Computed values

orthorhombic AgPtSrGe₂ (space group F222, orthorhombic) by r²SCAN => cell volume per atom 20.6 Å³ per atom
fluorite-type LuH2 (space group Fm-3m) by HSE => lowest q = 0 optical phonon frequency ν_opt (minus sign if imaginary) 977.3 cm⁻¹